First-principles data

formula; symmetry; case; functional; remark; result
In2NAs; P3m1, no. 156; (0001) plane strained biaxially by +1%; GGA-PBE; -; "electronic DOS in a window of about ±0.2 eV centered on the Fermi energy 0.197 states/eV per atom; average band velocity magnitude at EF 3.471 10⁵ m/s; energy difference ΔE with respect to the unstrained lattice 1.488 meV/atom; mean in-plane stress (negative in compression) 1.152 GPa"
AlV3O6; Pm, no. 6; -; GGA-PBEsol; -; "electronic DOS in a window of about ±0.2 eV centered on the Fermi energy 0.521 states/eV per atom; spin polarisation of the electronic states near the Fermi level 65.17 %; largest single-site spin moment (m_max) 2.054 μ_B"
AgBi3; Pm-3m, no. 221; -; DFT-LDA; -; electronic DOS in a window of about ±0.2 eV centered on the Fermi energy 0.761 states/eV per atom
WTaTe4; P-6m2, no. 187; (0001) plane strained biaxially by +1.5%; GGA-PBEsol; -; electronic DOS in a window of about ±0.2 eV centered on the Fermi energy 0.510 states/eV per atom
ReSeTe; P-3m1, no. 164; -; rVV10; -; "electronic DOS in a window of about ±0.2 eV centered on the Fermi energy 0.821 states/eV per atom; spin polarisation of the electronic states near the Fermi level 28.20 %; Voigt–Reuss–Hill shear modulus 11.67 GPa; E_Hill 31.84 GPa; second-order elastic constant C11 63.25 GPa; second-order elastic constant C12 49.10 GPa"
La3V3Tl2C2; P-4m2, no. 115; lattice fixed to that of Sc3V3Tl2C2; GGA-PBE; doubtful; "electronic DOS in a window of about ±0.2 eV centered on the Fermi energy 0.588 states/eV per atom; spin polarisation of the electronic states near the Fermi level 18.99 %; largest single-site spin moment (m_max) 1.147 μ_B"
MnPtTe2; Imm2, no. 44; (001) plane strained biaxially by +3.6%; GGA-PBE; -; "electronic DOS in a window of about ±0.2 eV centered on the Fermi energy 0.623 states/eV per atom; spin polarisation of the electronic states near the Fermi level -16.72 %; largest single-site spin moment (m_max) 3.939 μ_B"
K2Ge2CS; P3m1; on the lattice of K2Sn2CS; GGA-PBEsol; -; electronic DOS in a window of about ±0.2 eV centered on the Fermi energy 0.597 states/eV per atom
TiIrSi4; R-3m; -; GGA-PBE; -; electronic DOS in a window of about ±0.2 eV centered on the Fermi energy 0.377 states/eV per atom
body-centered cubic Ru; -; -; AM05; -; "electronic DOS in a window of about ±0.2 eV centered on the Fermi energy 1.853 states/eV per atom; average band velocity magnitude at EF 3.844 10⁵ m/s; energy relative to hcp 665.4 meV/atom"
Fe3PdNi2; C2/m, no. 12; (001) plane strained biaxially by -2%; GGA-PBEsol; -; "electronic DOS in a window of about ±0.2 eV centered on the Fermi energy 0.844 states/eV per atom; spin polarisation of the electronic states near the Fermi level -50.19 %; largest single-site spin moment (m_max) 2.672 μ_B; energy difference ΔE with respect to the unstrained lattice 9.931 meV/atom; mean in-plane stress (negative in compression) -6.890 GPa"
V4Zn5; I4/mmm; -0.8% biaxial strain in the (001) plane; DFT-LDA; -; "electronic DOS in a window of about ±0.2 eV centered on the Fermi energy 0.677 states/eV per atom; energy difference ΔE with respect to the unstrained lattice 0.832 meV/atom; mean in-plane stress (negative in compression) -1.079 GPa"